Computed values

formula, space group, system, functional, remark, result
TiSn4S4Se6, "P3m1, no. 156", -, CHGNet 0.3.0+D3(BJ) (machine-learned potential), -, lowest optical phonon at the zone centre (negative if imaginary) 10.34 cm⁻¹
K2CsSb, "Fm-3m, no. 225", ε_biax = -1% in the (001) plane, AM05, -, "energy relative to the unstrained cell 0.572 meV/atom; mean in-plane stress, positive in tension -0.214 GPa"
In2Ag2Se3Te, "C2, no. 5", -, r²SCAN, -, energy of formation -0.49 eV/atom
Tl4Hg3CdCl4, "I-42m, no. 121", -, DFT-LDA, doubtful: it includes the strain energy of another functional's geometry, energy of mixing from HgTlCl and CdTlCl in the P4/nmm structure -11.35 meV/atom